RhSn2 (space group I4/mcm, tetragonal), compare: structure
functional: DFT (LDA)
LDA-calculated energy gap: 0.00 eV
measured: band gap = 0 eV (C16, a metal, no gap)